Si1 Sn2 Te6 (space group P6$_{3}$/mcm, hexagonal) | r²SCAN+rVV10 | density 5.50 g/cm³ | energy above competing phases 137 meV/atom | cohesive energy 3.01 eV/atom | states at Fermi level 0.51 per eV per atom
intermetallic Cs$_{3}$Hg$_{2}$SnBi (space group P2$_{1}$/m, monoclinic) | r2SCAN meta-GGA | volume 47 Å³/atom